Relaxed structures from a DFT study of Rh on Mg's site in MgZnO2 (Pmc21)

They can include metastable forms and reference structures, such as a clean host or a free molecule. Learned potentials proposed many of the starting structures, and made any amorphous part.

A periodic cell (Mg39O80RhZn40, charge +2, atomic moments summing to 1 μB), relaxed in r2SCAN with forces of up to 0.29 eV/Å left:
160
Lattice="13.0582 0 0 6.5291 5.614 -10.3053 6.5291 11.228 5.1527" pbc="T T T"
Rh 19.557 6.448 -9.905
Mg 6.539 4.501 -7.706
Mg 9.814 4.636 -7.714
Mg 16.313 4.644 -7.718
Mg 13.062 4.656 -7.712
Zn 8.245 7.542 -7.659
Zn 11.44 7.502 -7.732
Zn 14.67 7.504 -7.728
Zn 17.853 7.563 -7.667
Mg 9.801 10.299 -7.734
Mg 13.055 10.282 -7.729
Mg 16.306 10.307 -7.735
Mg 19.586 10.322 -7.717
O 6.515 6.493 -7.608
O 21.214 9.393 -7.151
O 9.796 6.522 -7.141
O 13.055 6.538 -7.135
O 16.315 6.528 -7.139
O 11.417 9.375 -7.146
O 14.693 9.377 -7.145
O 17.953 9.407 -7.147
O 13.059 12.15 -7.117
O 16.322 12.162 -7.115
O 19.59 12.18 -7.115
O 22.854 12.157 -7.117
Zn 4.873 3.717 -5.155
Mg 6.524 6.557 -5.197
Mg 9.812 6.559 -5.155
Mg 13.056 6.58 -5.162
Mg 16.3 6.559 -5.153
Zn 14.835 14.859 -5.208
Zn 24.378 14.88 -5.201
Zn 8.188 3.713 -5.149
Zn 11.441 3.726 -5.129
Zn 14.677 3.726 -5.134
Zn 8.162 9.379 -5.142
Zn 11.422 9.363 -5.15
Zn 14.686 9.363 -5.148
Zn 17.95 9.379 -5.14
Mg 13.062 12.166 -5.147
Mg 16.342 12.16 -5.144
Mg 19.594 12.209 -5.146
Mg 22.845 12.168 -5.147
Zn 17.979 14.981 -5.141
Zn 21.215 14.986 -5.146
O 8.143 7.461 -4.654
O 6.53 4.7 -4.639
O 9.801 4.688 -4.564
O 13.061 4.707 -4.561
O 16.317 4.687 -4.562
O 11.425 7.479 -4.573
O 14.687 7.479 -4.572
O 17.967 7.462 -4.649
O 19.586 10.324 -4.562
O 17.954 13.102 -4.556
O 21.233 13.108 -4.557
O 13.101 15.748 -4.578
O 9.787 10.304 -4.534
O 13.054 10.302 -4.543
O 16.326 10.298 -4.531
O 14.703 13.05 -4.543
O 11.427 13.066 -4.545
O 16.315 15.936 -4.533
O 19.596 15.945 -4.533
O 22.884 15.954 -4.539
Zn 4.9 1.864 -2.568
Zn 8.162 1.866 -2.567
Mg 6.526 4.651 -2.635
Mg 9.787 4.664 -2.597
Mg 13.059 4.688 -2.603
Mg 16.322 4.657 -2.594
Zn 8.155 7.482 -2.62
Zn 11.425 7.493 -2.583
Zn 14.686 7.493 -2.582
Zn 17.957 7.481 -2.616
Mg 9.785 10.265 -2.554
Mg 13.059 10.263 -2.571
Mg 16.333 10.263 -2.553
Mg 19.588 10.272 -2.587
Zn 11.41 13.049 -2.551
Zn 14.716 13.043 -2.55
Zn 17.968 13.093 -2.568
Zn 21.221 13.095 -2.57
Zn 11.44 1.88 -2.507
Zn 14.669 1.863 -2.507
O 4.898 3.756 -2.01
O 8.156 3.758 -2.014
O 11.436 3.772 -1.998
O 14.675 3.757 -1.992
O 6.528 6.52 -2.032
O 9.783 6.536 -2.003
O 13.056 6.542 -1.967
O 16.327 6.531 -2.002
O 8.148 9.348 -1.993
O 17.97 9.347 -1.992
O 11.424 9.366 -1.985
O 14.694 9.366 -1.983
O 13.06 12.137 -1.964
O 19.594 12.136 -1.964
O 11.406 14.95 -1.995
O 14.723 14.943 -1.987
O 17.968 14.969 -1.964
O 21.217 14.972 -1.969
O 9.775 12.136 -1.945
O 16.353 12.134 -1.943
Mg 3.28 0.936 -0.02
Mg 6.526 0.974 0.014
Mg 9.768 0.96 -0.02
Zn 4.902 3.759 -0.018
Zn 8.144 3.766 -0.024
Zn 11.429 3.91 -0.046
Zn 14.67 3.87 -0.038
Mg 6.527 6.567 -0.048
Mg 9.778 6.603 -0.026
Mg 13.06 6.629 0.003
Mg 16.333 6.59 -0.025
Zn 8.14 9.365 0.009
Zn 11.427 9.37 0.003
Zn 14.698 9.369 0.005
Zn 17.977 9.363 0.009
Mg 9.773 12.184 0.028
Mg 13.06 12.172 0.009
Mg 16.349 12.183 0.029
Mg 19.589 12.175 -0.002
O 1.564 1.921 0.569
O 4.869 1.877 0.583
O 8.175 1.886 0.586
O 11.461 1.984 0.567
O 3.256 4.7 0.593
O 6.522 4.705 0.598
O 9.78 4.72 0.592
O 13.059 4.745 0.615
O 8.142 7.478 0.572
O 11.41 7.485 0.59
O 14.709 7.484 0.591
O 17.968 7.474 0.571
O 9.782 10.308 0.596
O 13.061 10.305 0.616
O 16.34 10.307 0.6
O 11.422 13.077 0.597
O 14.699 13.073 0.599
O 19.588 10.335 0.679
O 17.988 13.077 0.67
O 21.19 13.076 0.669
Zn 4.904 7.461 2.553
Zn 8.156 7.463 2.553
Zn 11.42 7.502 2.581
Zn 14.699 7.503 2.581
Mg 9.805 10.269 2.557
Mg 13.062 10.277 2.586
Mg 16.323 10.272 2.562
Mg 6.533 10.257 2.653
O 8.182 9.355 3.156
O 11.427 9.383 3.182
O 14.699 9.384 3.18
O 17.945 9.354 3.162
O 9.774 12.14 3.184
O 16.342 12.145 3.185
O 13.059 12.151 3.196
O 19.576 12.11 3.513

A periodic cell (Mg15O32RhZn16, charge -1, atomic moments summing to 2 μB), relaxed in r2SCAN with forces of up to 0.28 eV/Å left:
64
Lattice="-6.5291 5.614 5.1527 -6.5291 5.614 -5.1527 -6.5291 -5.614 5.1527" pbc="T T T"
Mg -6.522 4.736 -2.468
O -8.17 3.766 -1.991
O -4.875 3.765 -1.978
O -9.779 6.548 -1.981
Mg -9.83 0.968 0.011
Mg -6.558 0.975 -0.013
Mg -3.297 0.983 -0.014
Zn -8.172 3.743 -0.006
Zn -4.887 3.749 0.004
Zn -11.433 3.76 0.009
Mg -9.78 6.566 -0.017
Zn -11.342 9.308 -0.017
Rh -13.313 0.82 0.339
O -11.403 1.918 0.643
O -8.188 1.858 0.582
O -4.931 1.86 0.579
O -6.536 4.594 0.605
O -13.05 4.748 0.595
O -9.787 4.705 0.6
O -11.41 7.442 0.582
O -12.992 10.025 0.717
Mg -9.798 -0.929 2.561
Mg -6.519 -0.934 2.56
Mg -3.251 -0.926 2.563
Zn -14.591 1.841 2.64
Zn -11.511 1.863 2.638
Zn -8.172 1.878 2.562
Zn -4.873 1.873 2.556
Mg -6.526 4.646 2.588
Mg -13.056 4.689 2.562
Mg -9.786 4.678 2.564
Zn -14.694 7.507 2.562
Zn -11.44 7.512 2.564
O -11.426 3.791 3.141
O -8.159 -1.807 3.158
O -4.884 -1.815 3.176
O -9.801 0.939 3.154
O -6.525 0.942 3.164
O -14.675 3.78 3.153
O -8.169 3.755 3.174
O -4.877 3.753 3.16
O -16.306 6.545 3.2
O -9.817 6.548 3.178
O -13.066 6.557 3.172
O -13.03 0.937 3.486
Zn -8.175 -1.726 5.134
Mg -9.806 1.001 5.116
Mg -6.523 0.992 5.132
Zn -14.681 3.763 5.134
Zn -11.429 3.785 5.122
Zn -8.177 3.75 5.158
Mg -13.051 0.973 5.508
O -14.773 1.933 5.746
O -8.164 1.855 5.728
O -11.342 1.961 5.738
O -13.057 4.727 5.748
O -9.79 4.731 5.747
O -8.397 -3.512 5.807
O -9.829 -0.843 5.757
O -16.317 4.718 5.75
Mg -9.784 -0.937 7.72
O -13.038 0.952 7.706
Zn -11.377 1.916 7.749
Zn -14.714 1.904 7.772

A periodic cell (Mg15O32RhZn16, charge -1, atomic moments summing to 2 μB), relaxed in r2SCAN with forces of up to 0.23 eV/Å left:
64
Lattice="-6.5291 5.614 5.1527 -6.5291 5.614 -5.1527 -6.5291 -5.614 5.1527" pbc="T T T"
Mg -9.792 4.648 -2.574
Mg -6.552 4.686 -2.609
O -8.164 3.742 -1.983
O -4.924 3.752 -2.002
O -9.792 6.522 -1.985
Mg -9.683 0.911 -0.031
Mg -6.484 0.923 -0.019
Mg -3.278 0.891 -0.027
Zn -8.168 3.733 0.01
Zn -4.905 3.724 -0.004
Zn -11.421 3.83 -0.025
Mg -9.796 6.609 -0.021
Zn -11.446 9.419 0.002
Rh -12.609 1.189 0.104
O -8.076 1.839 0.572
O -4.881 1.838 0.577
O -6.527 4.638 0.638
O -13.067 4.716 0.606
O -9.765 4.757 0.581
O -11.439 7.493 0.563
O -13.136 10.205 0.586
O -10.926 2.129 0.803
Zn -14.657 1.827 2.534
Mg -9.827 4.628 2.544
Zn -11.451 7.487 2.547
Mg -9.805 -0.968 2.593
Mg -6.546 -0.976 2.572
Zn -8.193 1.82 2.554
Zn -4.892 1.849 2.562
Mg -13.067 4.644 2.576
Mg -6.565 4.59 2.618
Zn -14.685 7.483 2.569
Zn -11.439 1.844 2.689
O -8.22 3.692 3.14
O -8.175 -1.872 3.166
O -4.901 -1.861 3.151
O -9.79 0.878 3.243
O -6.531 0.9 3.166
O -14.689 3.721 3.154
O -4.896 3.723 3.162
O -11.452 3.754 3.213
O -16.296 6.494 3.156
O -13.063 6.516 3.168
O -9.86 6.498 3.161
O -13.068 0.9 3.287
Mg -6.54 0.968 5.135
Zn -14.681 3.716 5.142
Zn -8.217 3.714 5.128
Zn -8.135 -1.937 5.155
Mg -9.805 0.916 5.207
Zn -11.446 3.69 5.196
Mg -13.077 0.915 5.264
O -8.253 -3.786 5.733
O -8.175 1.833 5.743
O -9.79 -0.965 5.753
O -11.429 1.825 5.804
O -14.709 1.867 5.755
O -16.296 4.676 5.771
O -13.067 4.679 5.758
O -9.829 4.656 5.768
Mg -9.796 -0.999 7.715
Zn -11.48 1.813 7.845
Zn -14.753 1.851 7.761
O -13.161 0.853 8.182

A periodic cell (Mg39O80RhZn40, charge +2, atomic moments summing to 1 μB), relaxed in r2SCAN with forces of up to 0.16 eV/Å left:
160
Lattice="13.0582 0 0 6.5291 5.614 -10.3053 6.5291 11.228 5.1527" pbc="T T T"
Rh 19.578 6.446 -9.914
Mg 6.533 4.503 -7.69
Mg 9.812 4.636 -7.713
Mg 16.309 4.64 -7.715
Mg 13.06 4.654 -7.714
Zn 8.249 7.546 -7.652
Zn 11.443 7.504 -7.73
Zn 14.673 7.503 -7.727
Zn 17.866 7.552 -7.652
Mg 9.804 10.303 -7.734
Mg 13.057 10.282 -7.727
Mg 16.309 10.305 -7.734
Mg 19.587 10.324 -7.716
O 6.528 6.491 -7.511
O 17.956 9.403 -7.151
O 21.217 9.398 -7.152
O 9.801 6.523 -7.141
O 13.057 6.536 -7.134
O 16.317 6.525 -7.14
O 11.419 9.376 -7.144
O 14.695 9.376 -7.144
O 13.058 12.151 -7.115
O 16.322 12.16 -7.115
O 19.588 12.182 -7.117
O 22.853 12.159 -7.116
Mg 6.527 6.55 -5.261
Mg 9.814 6.555 -5.154
Mg 13.057 6.577 -5.16
Mg 16.301 6.556 -5.152
Zn 14.825 14.863 -5.201
Zn 24.357 14.869 -5.197
Zn 4.872 3.716 -5.149
Zn 8.188 3.713 -5.145
Zn 11.443 3.725 -5.134
Zn 14.675 3.725 -5.136
Zn 8.158 9.372 -5.143
Zn 11.422 9.361 -5.148
Zn 14.686 9.36 -5.148
Zn 17.951 9.372 -5.142
Mg 13.06 12.164 -5.146
Mg 16.339 12.159 -5.144
Mg 19.59 12.209 -5.148
Mg 22.839 12.161 -5.146
Zn 17.971 14.983 -5.142
Zn 21.208 14.985 -5.148
O 8.142 7.454 -4.662
O 17.973 7.455 -4.659
O 6.53 4.699 -4.645
O 9.805 4.684 -4.561
O 13.06 4.704 -4.559
O 16.313 4.684 -4.56
O 11.426 7.477 -4.572
O 14.688 7.477 -4.572
O 19.585 10.323 -4.565
O 17.95 13.103 -4.557
O 21.23 13.106 -4.559
O 13.07 15.748 -4.569
O 9.784 10.296 -4.535
O 13.055 10.299 -4.542
O 16.326 10.295 -4.534
O 11.421 13.057 -4.544
O 14.699 13.053 -4.542
O 16.306 15.943 -4.533
O 19.59 15.946 -4.534
O 22.874 15.949 -4.535
Zn 4.903 1.865 -2.566
Zn 8.163 1.865 -2.566
Mg 6.528 4.658 -2.642
Mg 9.79 4.663 -2.593
Mg 13.059 4.688 -2.6
Mg 16.326 4.662 -2.592
Zn 8.148 7.475 -2.633
Zn 11.423 7.492 -2.582
Zn 14.686 7.493 -2.582
Zn 17.964 7.477 -2.63
Mg 9.783 10.259 -2.556
Mg 13.058 10.262 -2.57
Mg 16.334 10.26 -2.556
Mg 19.588 10.268 -2.59
Zn 17.968 13.09 -2.57
Zn 21.22 13.091 -2.572
Zn 11.435 1.881 -2.512
Zn 14.689 1.879 -2.513
Zn 11.407 13.046 -2.55
Zn 14.715 13.042 -2.549
O 4.901 3.757 -2.011
O 8.156 3.758 -2.015
O 11.438 3.768 -1.991
O 14.678 3.764 -1.989
O 6.527 6.52 -2.022
O 9.781 6.536 -2.003
O 13.056 6.542 -1.966
O 16.33 6.536 -2.003
O 8.147 9.342 -1.996
O 17.97 9.343 -1.996
O 11.423 9.365 -1.984
O 14.694 9.366 -1.984
O 13.06 12.137 -1.963
O 19.593 12.132 -1.967
O 11.4 14.945 -1.99
O 14.721 14.942 -1.986
O 17.967 14.967 -1.967
O 21.213 14.968 -1.969
O 9.772 12.131 -1.946
O 16.353 12.131 -1.946
Mg 3.281 0.946 -0.014
Mg 6.53 0.976 0.015
Mg 9.777 0.955 -0.013
Zn 4.908 3.763 -0.019
Zn 8.147 3.765 -0.024
Zn 11.437 3.9 -0.037
Zn 14.677 3.885 -0.034
Mg 6.529 6.569 -0.043
Mg 9.778 6.599 -0.026
Mg 13.059 6.631 0.003
Mg 16.338 6.595 -0.026
Zn 8.141 9.363 0.006
Zn 11.425 9.369 0.004
Zn 14.699 9.369 0.004
Zn 17.978 9.363 0.003
Mg 9.773 12.182 0.026
Mg 13.06 12.171 0.01
Mg 16.35 12.182 0.026
Mg 19.59 12.173 -0.005
O 1.569 1.946 0.578
O 4.874 1.881 0.585
O 8.182 1.885 0.586
O 11.481 1.967 0.579
O 3.265 4.707 0.593
O 6.527 4.705 0.601
O 9.787 4.712 0.592
O 13.06 4.749 0.616
O 8.145 7.478 0.575
O 11.408 7.484 0.589
O 14.711 7.484 0.589
O 17.971 7.478 0.575
O 9.78 10.307 0.598
O 13.061 10.304 0.614
O 16.342 10.308 0.599
O 11.421 13.074 0.599
O 14.702 13.071 0.6
O 19.588 10.335 0.679
O 17.991 13.075 0.67
O 21.19 13.075 0.669
Zn 4.903 7.461 2.555
Zn 8.156 7.463 2.556
Zn 11.418 7.502 2.58
Zn 14.698 7.503 2.58
Mg 9.801 10.27 2.56
Mg 13.06 10.275 2.584
Mg 16.321 10.272 2.561
Mg 6.531 10.25 2.651
O 8.179 9.356 3.164
O 11.423 9.383 3.182
O 14.698 9.384 3.179
O 17.942 9.354 3.166
O 9.778 12.142 3.19
O 13.061 12.149 3.197
O 16.346 12.144 3.19
O 19.588 12.108 3.52

A periodic cell (Mg39O80RhZn40, charge +2, atomic moments summing to 1 μB), relaxed in r2SCAN with forces of up to 0.12 eV/Å left:
160
Lattice="13.0582 0 0 6.5291 5.614 -10.3053 6.5291 11.228 5.1527" pbc="T T T"
Mg 6.516 4.577 -7.71
Mg 9.816 4.639 -7.715
Mg 13.054 4.642 -7.714
Mg 16.289 4.629 -7.715
Zn 11.47 7.498 -7.725
Zn 14.674 7.493 -7.726
Zn 17.834 7.527 -7.658
Mg 9.825 10.311 -7.732
Mg 13.065 10.286 -7.724
Mg 16.305 10.3 -7.729
Mg 19.593 10.287 -7.717
Zn 8.323 7.552 -7.643
O 6.556 6.561 -7.52
O 17.948 9.381 -7.162
O 9.844 6.509 -7.112
O 13.069 6.517 -7.122
O 16.3 6.503 -7.117
O 11.431 9.372 -7.141
O 14.695 9.367 -7.14
O 21.242 9.402 -7.149
O 13.056 12.158 -7.115
O 16.308 12.162 -7.117
O 19.58 12.153 -7.132
O 22.86 12.168 -7.114
Mg 6.542 6.58 -5.255
Zn 4.879 3.726 -5.164
Zn 8.184 3.729 -5.168
Mg 19.577 12.186 -5.16
Zn 14.769 14.935 -5.182
Zn 24.344 14.907 -5.2
Zn 11.443 3.714 -5.136
Zn 14.677 3.719 -5.135
Mg 9.831 6.548 -5.133
Mg 13.064 6.562 -5.15
Mg 16.3 6.55 -5.138
Zn 8.177 9.38 -5.138
Zn 11.431 9.357 -5.146
Zn 14.683 9.357 -5.145
Zn 17.941 9.372 -5.148
Mg 13.053 12.178 -5.147
Mg 16.311 12.179 -5.145
Mg 22.848 12.17 -5.143
Zn 21.172 14.945 -5.15
Zn 17.959 14.962 -5.147
O 6.533 4.719 -4.654
O 17.972 7.458 -4.655
O 9.807 4.671 -4.554
O 16.316 4.676 -4.559
O 8.163 7.462 -4.649
O 11.441 7.476 -4.559
O 14.688 7.475 -4.562
O 19.584 10.306 -4.573
O 11.425 13.091 -4.55
O 14.675 13.108 -4.553
O 17.944 13.087 -4.564
O 21.214 13.074 -4.562
O 12.975 15.929 -4.585
O 13.058 4.688 -4.546
O 9.8 10.305 -4.531
O 13.059 10.312 -4.544
O 16.319 10.308 -4.541
O 16.31 15.938 -4.535
O 19.572 15.932 -4.537
O 22.814 15.904 -4.532
Zn 4.924 1.874 -2.594
Zn 8.156 1.866 -2.595
Mg 9.794 4.65 -2.585
Mg 6.538 4.667 -2.647
Mg 13.062 4.664 -2.586
Mg 16.341 4.664 -2.593
Zn 8.161 7.477 -2.622
Zn 11.435 7.485 -2.57
Zn 14.682 7.485 -2.573
Zn 17.968 7.481 -2.627
Mg 9.792 10.26 -2.552
Mg 13.059 10.262 -2.572
Mg 16.327 10.263 -2.56
Mg 19.589 10.259 -2.598
Zn 11.414 13.066 -2.555
Zn 14.701 13.072 -2.557
Zn 17.964 13.078 -2.576
Zn 21.215 13.074 -2.576
Zn 11.42 1.866 -2.519
Zn 14.721 1.88 -2.525
O 8.155 3.75 -2.013
O 11.436 3.744 -1.975
O 4.917 3.758 -2.015
O 14.7 3.763 -1.99
O 6.534 6.527 -2.018
O 9.788 6.524 -1.999
O 13.06 6.519 -1.956
O 16.337 6.537 -2.003
O 8.151 9.346 -1.993
O 17.967 9.349 -1.999
O 11.428 9.36 -1.981
O 14.691 9.361 -1.986
O 9.782 12.135 -1.953
O 13.059 12.14 -1.977
O 16.333 12.14 -1.959
O 19.586 12.12 -1.97
O 21.201 14.947 -1.966
O 11.406 14.968 -2.004
O 14.696 14.977 -2.014
O 17.961 14.952 -1.968
O 13.09 0.958 -1.637
Mg 3.375 0.923 -0.047
Mg 9.713 0.885 -0.047
Mg 6.545 0.959 0.002
Zn 4.935 3.76 -0.022
Zn 8.151 3.751 -0.02
Zn 11.423 3.81 -0.021
Zn 14.733 3.86 -0.04
Mg 6.537 6.572 -0.037
Mg 9.782 6.58 -0.021
Mg 13.059 6.574 0.013
Mg 16.348 6.598 -0.026
Zn 8.139 9.363 0.009
Zn 11.429 9.351 0.006
Zn 14.691 9.35 0.002
Zn 17.983 9.367 0
Mg 9.783 12.177 0.02
Mg 13.064 12.166 -0.005
Mg 16.345 12.178 0.015
Mg 19.595 12.171 -0.009
Rh 13.12 0.998 0.388
O 11.361 1.798 0.58
O 1.769 1.91 0.582
O 4.927 1.883 0.589
O 8.174 1.872 0.587
O 3.296 4.714 0.595
O 6.545 4.711 0.605
O 9.803 4.686 0.596
O 13.067 4.663 0.609
O 8.156 7.479 0.583
O 11.417 7.46 0.587
O 14.703 7.46 0.586
O 17.977 7.485 0.578
O 9.786 10.299 0.592
O 13.06 10.3 0.607
O 16.333 10.3 0.581
O 11.431 13.081 0.577
O 14.699 13.083 0.574
O 19.589 10.339 0.687
O 17.988 13.063 0.663
O 21.2 13.067 0.66
Mg 16.304 10.252 2.54
Zn 4.906 7.481 2.559
Zn 8.146 7.487 2.566
Zn 11.413 7.488 2.576
Zn 14.69 7.484 2.576
Mg 9.799 10.26 2.552
Mg 13.053 10.265 2.575
Mg 6.523 10.295 2.663
O 8.161 9.382 3.178
O 11.419 9.369 3.176
O 14.684 9.365 3.172
O 17.94 9.377 3.163
O 9.813 12.133 3.16
O 13.067 12.139 3.184
O 16.326 12.122 3.159

A periodic cell (Mg15O32RhZn16, charge +3), relaxed in HSE06 with forces of up to 0.35 eV/Å left:
64
Lattice="-6.5291 5.614 5.1527 -6.5291 5.614 -5.1527 -6.5291 -5.614 5.1527" pbc="T T T"
Mg -9.789 4.661 -2.557
Mg -6.528 4.548 -2.546
O -8.165 3.755 -1.961
O -4.891 3.755 -1.961
O -9.797 6.529 -1.928
Mg -9.717 0.908 -0.055
Mg -3.339 0.908 -0.055
Zn -11.442 3.901 -0.069
Zn -11.246 9.26 -0.081
Mg -6.528 0.979 0.01
Zn -8.154 3.74 0.032
Zn -4.902 3.74 0.032
Mg -13.057 6.589 0.025
Mg -9.789 6.55 0.06
Rh -13.057 0.936 0.377
O -11.482 1.833 0.547
O -13.057 10.354 0.54
O -8.178 1.866 0.604
O -4.878 1.866 0.604
O -13.057 4.691 0.635
O -9.811 4.661 0.606
O -6.528 4.732 0.636
O -11.424 7.487 0.615
Mg -9.797 -0.954 2.596
Mg -6.528 -0.931 2.557
O -13.057 0.924 2.573
Zn -8.139 1.849 2.582
Zn -4.917 1.849 2.582
Mg -13.057 4.676 2.619
Mg -9.8 4.658 2.567
Mg -6.528 4.656 2.647
Zn -14.684 7.483 2.603
Zn -11.43 7.483 2.604
Zn -14.8 1.924 2.691
Zn -11.315 1.924 2.691
O -8.148 -1.864 3.155
O -4.908 -1.864 3.155
O -9.789 0.915 3.225
O -6.528 0.917 3.209
O -8.171 3.746 3.156
O -4.885 3.746 3.156
O -14.69 3.752 3.201
O -11.425 3.753 3.201
O -16.331 6.526 3.158
O -13.057 6.548 3.192
O -9.784 6.527 3.158
Zn -8.144 -1.713 5.083
Zn -8.34 3.645 5.072
Mg -9.797 0.936 5.213
Mg -13.057 0.955 5.212
Zn -14.667 3.757 5.203
Zn -11.448 3.757 5.203
O -8.103 -3.782 5.699
O -9.775 -0.952 5.759
O -14.662 1.851 5.773
O -11.452 1.851 5.773
O -8.162 1.873 5.768
O -16.326 4.703 5.774
O -13.057 4.717 5.751
O -9.789 4.702 5.774
Mg -9.785 -0.956 7.719
Zn -14.701 1.879 7.783
Zn -11.414 1.878 7.783
O -13.057 0.919 8.671

A periodic cell (Mg15O32RhZn16, charge +2, net moment 1 μB), relaxed in HSE06 with forces of up to 0.21 eV/Å left:
64
Lattice="-6.5291 5.614 5.1527 -6.5291 5.614 -5.1527 -6.5291 -5.614 5.1527" pbc="T T T"
Mg -6.521 4.51 -2.567
Mg -9.784 4.657 -2.56
O -8.17 3.74 -1.956
O -4.878 3.738 -1.951
O -9.785 6.532 -1.946
Zn -11.454 3.863 -0.051
Zn -11.285 9.264 -0.067
Mg -9.779 0.938 -0.026
Mg -6.532 0.98 0.008
Mg -3.286 0.954 -0.027
Zn -8.159 3.741 0.034
Zn -4.897 3.747 0.038
Mg -13.055 6.6 0.027
Mg -9.772 6.551 0.041
Rh -13.085 0.847 0.402
O -11.512 1.907 0.564
O -8.189 1.86 0.601
O -4.879 1.865 0.602
O -13.056 4.725 0.634
O -9.808 4.67 0.612
O -6.53 4.74 0.626
O -11.401 7.461 0.614
O -13.018 10.16 0.564
Mg -9.798 -0.955 2.592
Mg -6.525 -0.927 2.562
Zn -14.786 1.941 2.633
Zn -11.346 1.928 2.634
Zn -8.15 1.852 2.582
Zn -4.909 1.85 2.582
Mg -16.314 4.668 2.575
Mg -13.056 4.681 2.612
Mg -9.797 4.662 2.579
Mg -6.525 4.66 2.637
Zn -14.704 7.472 2.603
Zn -11.411 7.472 2.601
O -13.069 0.881 2.671
O -8.145 -1.857 3.144
O -4.907 -1.862 3.148
O -4.88 3.743 3.143
O -9.807 0.922 3.204
O -6.53 0.925 3.206
O -8.168 3.745 3.151
O -14.687 3.767 3.206
O -11.426 3.758 3.201
O -16.355 6.534 3.176
O -9.762 6.531 3.176
O -13.058 6.554 3.19
Zn -8.142 -1.725 5.096
Mg -13.058 0.95 5.111
Zn -8.266 3.668 5.094
Mg -9.812 0.956 5.192
Zn -14.67 3.758 5.204
Zn -11.43 3.764 5.202
O -8.107 -3.651 5.719
O -9.785 -0.92 5.762
O -14.645 1.846 5.766
O -11.473 1.853 5.767
O -8.177 1.861 5.766
O -16.328 4.708 5.771
O -13.05 4.721 5.755
O -9.768 4.719 5.768
Zn -14.667 1.872 7.783
Zn -11.455 1.867 7.784
O -13.066 0.885 8.687

A periodic cell (Mg15O32RhZn16, charge +1, net moment 2 μB), relaxed in HSE06:
64
Lattice="-6.5291 5.614 5.1527 -6.5291 5.614 -5.1527 -6.5291 -5.614 5.1527" pbc="T T T"
Mg -6.526 4.57 -2.589
Mg -9.783 4.664 -2.575
O -8.164 3.746 -1.972
O -4.888 3.746 -1.972
O -9.797 6.533 -1.957
Mg -9.739 0.938 -0.036
Mg -3.314 0.938 -0.036
Mg -6.526 0.962 -0.015
Zn -8.15 3.75 0.02
Zn -4.902 3.75 0.021
Zn -11.417 3.823 -0.043
Mg -13.055 6.579 0.011
Mg -9.772 6.569 0.02
Zn -11.353 9.309 -0.047
Rh -13.056 0.936 0.284
O -11.311 1.939 0.573
O -8.146 1.867 0.588
O -4.906 1.867 0.588
O -13.055 4.696 0.605
O -9.783 4.701 0.598
O -6.526 4.75 0.612
O -11.408 7.464 0.592
O -13.054 10.155 0.575
Mg -9.798 -0.95 2.577
Mg -6.526 -0.934 2.561
Zn -14.775 1.919 2.579
Zn -11.336 1.919 2.579
Zn -8.145 1.861 2.571
Zn -4.907 1.861 2.571
Mg -13.055 4.663 2.582
Mg -9.795 4.662 2.563
Mg -6.526 4.673 2.611
Zn -14.691 7.482 2.575
Zn -11.419 7.482 2.575
O -13.056 0.914 2.891
O -8.151 -1.857 3.138
O -4.901 -1.857 3.138
O -8.164 3.754 3.139
O -4.888 3.754 3.139
O -9.784 0.919 3.196
O -6.526 0.923 3.192
O -14.688 3.761 3.184
O -11.422 3.76 3.184
O -16.332 6.531 3.156
O -13.055 6.539 3.166
O -9.778 6.531 3.156
Mg -13.055 0.957 5.025
Zn -8.164 -1.79 5.109
Zn -8.227 3.695 5.106
Mg -9.809 0.956 5.173
Zn -14.675 3.746 5.178
Zn -11.435 3.746 5.177
O -8.27 -3.674 5.726
O -8.173 1.85 5.745
O -13.055 4.709 5.748
O -9.798 -0.913 5.751
O -14.641 1.847 5.75
O -11.469 1.846 5.751
O -16.32 4.697 5.755
O -9.79 4.697 5.755
Mg -9.786 -0.952 7.715
Zn -14.686 1.878 7.752
Zn -11.425 1.878 7.753
O -13.056 0.925 8.6

A periodic cell (Mg15O32RhZn16, net moment 3 μB), relaxed in HSE06:
64
Lattice="-6.5291 5.614 5.1527 -6.5291 5.614 -5.1527 -6.5291 -5.614 5.1527" pbc="T T T"
Mg -9.786 4.665 -2.579
Mg -6.526 4.652 -2.529
O -8.17 3.746 -1.981
O -4.882 3.746 -1.981
O -9.795 6.53 -1.971
Mg -9.77 0.952 -0.003
Mg -6.526 0.955 -0.005
Mg -3.283 0.952 -0.003
Zn -8.168 3.736 0.002
Zn -4.885 3.735 0.002
Zn -11.414 3.785 -0.005
Mg -13.055 6.577 0.001
Mg -9.785 6.567 -0.005
Zn -11.396 9.33 -0.007
O -11.313 1.942 0.642
O -8.146 1.858 0.591
O -4.906 1.858 0.591
O -13.055 4.704 0.599
O -9.775 4.71 0.609
O -6.526 4.679 0.574
O -11.413 7.455 0.59
O -13.055 10.152 0.661
Mg -6.526 4.632 2.545
Mg -9.795 -0.949 2.574
Mg -6.526 -0.95 2.58
Zn -14.69 1.882 2.616
Zn -11.42 1.882 2.616
Zn -8.159 1.862 2.574
Zn -4.893 1.861 2.574
Mg -13.055 4.668 2.572
Mg -9.786 4.666 2.577
Zn -14.687 7.484 2.573
Zn -11.423 7.485 2.573
O -8.161 -1.853 3.162
O -4.891 -1.854 3.162
O -13.055 0.924 3.193
O -9.786 0.917 3.181
O -6.526 0.921 3.183
O -8.158 3.747 3.161
O -4.894 3.747 3.161
O -14.687 3.774 3.169
O -11.423 3.774 3.169
O -16.321 6.538 3.181
O -13.055 6.539 3.176
O -9.788 6.538 3.18
Rh -6.527 -4.683 5.136
Zn -8.167 -1.829 5.147
Mg -9.796 0.953 5.147
Zn -8.185 3.716 5.146
Mg -13.055 0.958 5.184
Zn -14.683 3.762 5.151
Zn -11.428 3.762 5.15
O -8.168 1.842 5.743
O -14.697 1.881 5.716
O -11.413 1.881 5.716
O -8.268 -3.672 5.795
O -9.806 -0.904 5.761
O -16.323 4.698 5.755
O -13.055 4.704 5.762
O -9.787 4.698 5.755
Mg -9.795 -0.948 7.729
Zn -14.716 1.891 7.704
Zn -11.394 1.891 7.704
O -13.055 0.922 8.139
